Simulation summary

amorphous Ga-Zn-O with Ga:Zn = 5:1, O atom (bonded to 2 Ga and 1 Zn; 3.08 Å from the defect) at interstitial H (charge -1; as H on metal; nearest metals Ga at 1.5 Å, Zn at 2.0 Å, Ga at 3.0 Å, Ga at 3.3 Å and Ga at 3.3 Å) by r2SCAN (remark: not checked against measurements; a learned potential made the glass; usually not the lowest form at this charge; includes a lasting rearrangement of the glass; without the cell's charged background, about 0.2 eV higher per unit of positive charge; with the core hole its sign may differ) => O 1s binding energy shift in the initial-state approximation, relative to the O mean in the pristine film -0.31 eV, O 1s binding energy shift in the initial-state approximation, relative to the same atom without the defect 0.20 eV
non-crystalline In–Ga–Zn oxide with [In]:[Ga]:[Zn] = 1:4:1, O atom (bonded to 1 In, 1 Ga and 2 Zn; 3.93 Å from the defect) at interstitial H (charge -1; as H on metal; nearest metals Ga at 1.6 Å, Ga at 1.8 Å, Zn at 2.8 Å, Ga at 3.1 Å and In at 3.2 Å) by r2SCAN (remark: not checked against measurements; a learned potential made the glass; usually not the lowest form at this charge; without the cell's charged background, about 0.2 eV higher per unit of positive charge; with the core hole its sign may differ) => O 1s binding energy shift in the initial-state approximation, relative to the O mean in the pristine film -0.11 eV, O 1s binding energy shift in the initial-state approximation, relative to the same atom without the defect -0.38 eV
non-crystalline In–Ga–Zn oxide with [In]:[Ga]:[Zn] = 2:1:3, O atom (bonded to 3 In and 1 Ga; 2.89 Å from the defect) at interstitial H (charge -1; as H on metal; nearest metals Ga at 1.6 Å, In at 2.1 Å, In at 2.9 Å, Zn at 3.4 Å and Ga at 3.7 Å) by r2SCAN (remark: not checked against measurements; a learned potential made the glass; usually not the lowest form at this charge; includes a lasting rearrangement of the glass; without the cell's charged background, about 0.2 eV higher per unit of positive charge; with the core hole its sign may differ) => O 1s binding energy shift in the initial-state approximation, relative to the O mean in the pristine film 0.01 eV, O 1s binding energy shift in the initial-state approximation, relative to the same atom without the defect 0.05 eV
amorphous In-Ga oxide (In:Ga = 1:5), O atom (bonded to 1 In and 2 Ga; 2.48 Å from the defect) at interstitial H (charge -1; as a hydroxyl; nearest metals Ga at 2.3 Å, Ga at 2.5 Å, Ga at 2.6 Å, Ga at 2.7 Å and Ga at 2.7 Å) by r2SCAN (remark: not checked against measurements; a learned potential made the glass; metals trap two of the electrons, and in HSE06 such forms are almost never as stable as charge +1; includes a lasting rearrangement of the glass; without the cell's charged background, about 0.2 eV higher per unit of positive charge; with the core hole its sign may differ) => O 1s binding energy shift in the initial-state approximation, relative to the O mean in the pristine film -0.30 eV, O 1s binding energy shift in the initial-state approximation, relative to the same atom without the defect -0.47 eV